Fe₄Pt₃Pd (C2/m) by PET-OMat-S (machine-learned potential) → volume 13.0 Å^3/atom
HgZn₇S₇Se (P3m1) by PBEsol → formation enthalpy -0.70 eV per atom
rock-salt BaS (Fm-3m), +0.8% biaxial strain in the (111) plane by PBEsol → static εr 14.8; vs lab value: unstrained BaS (Fm-3m): static permittivity 11.3
Mg₂HfO₄ (C2/m) by mTASK → direction-averaged hole mass mh (harmonic mean) 0.946 m0, median ħω of optical transitions 12.68 eV
Bi₂S₂Te (Immm) by r²SCAN → electron effective mass 0.17 m0
Sn₂Ge₂SSeTe₂ (R3m) by PBEsol → mass per unit volume 6.105 g/cm^3, average distance from each atom to its closest neighbor 2.857 Å, lattice parameter a 4.149 Å, lattice parameter c 41.00 Å, mean Ge-site bond distance (CN = 6) 2.884 Å
Ba₄N₂HCl (R3̄m) by r²SCAN (remark: doubtful: two programs disagree under PBEsol) → formation enthalpy -1.15 eV per atom
Pd3Pt2Ni3 (R3m), at 16 GPa by r²SCAN → magnetic moment 0.52 μ_B/atom
C₆H₁₀Cl₄N₄Ni (P1̄) by optB88-vdW (remark: doubtful) → electron effective mass 2.43 m0
Cs2Ca2AsSb (P4mm), on the lattice of Cs2Sr2AsSb by SCAN+rVV10 → electron effective mass 0.23 m0
Sr₂FeNbO₆ (C2/m) by HSE06 (remark: not the ground state) → largest atomic spin magnetic moment 4.189 μ_B
Sr2YInTe4 (P2/m) by HSE06 → formation enthalpy -1.48 eV per atom
Ti₂Te₃ (R3̄) by HSE06 → volume 24.6 Å^3/atom
C18Br6 (Fdd2) by GW (G₀W₀@PBEsol) → theoretical minimum direct band gap 2.651 eV
Zr₄S₅Se₂Te (P3m1), at 8 GPa by r2SCAN+D3(BJ) → theoretical E_gap 0.00 eV
In2Si7 (P-31m) by r²SCAN → mass per unit volume 4.374 g/cm^3, average distance from each atom to its closest neighbor 2.669 Å, lattice parameter a 5.075 Å, lattice parameter c 7.255 Å, mean Si-site bond distance (CN = 12) 2.915 Å
GeH₄ (C2/c) by RPA@r2SCAN → total-energy difference E − E_P212121 209.3 meV atom⁻¹
Ba3SrGe2O8 (Amm2), +4.5% shear strain between [100] and [010] by PBEsol → direction-averaged hole mass mh (harmonic mean) 1.751 m0, strain energy per atom 5.142 meV atom⁻¹, shear stress 2.580 GPa
C₁₈H₄I₄N₄S₄ (P1̄), at 2 GPa by rVV10 (remark: doubtful) → electron effective mass 0.99 m0
Rb₃CoH₆ (Fm3̄m), (111) in-plane biaxial strain of +2.4% by PBEsol+DMFT → largest local d moment surviving at long times in the paramagnet 0.000 μ_B, largest instantaneous d-electron local moment 1.188 μ_B
MgAu₄As₂ (P4₂/mnm) by MACE-MPA-0 (machine-learned potential) → min. optical phonon freq. at Γ (imag. as negative) -73.55 1/cm
RbTaI₆ (R3̄m) by PBEsol (remark: doubtful: it relaxed to a cell whose proportions differ from the given one's by over 8%; without LO-TO splitting) → ω_max(Γ) 163 1/cm
NiAu₅Ag₂ (I4/mmm) by SevenNet-0 (machine-learned potential) → min. optical phonon freq. at Γ (imag. as negative) 34.05 1/cm
Cd₂HgMgTe₄ (Cm) by PBEsol → volume 34.1 Å^3/atom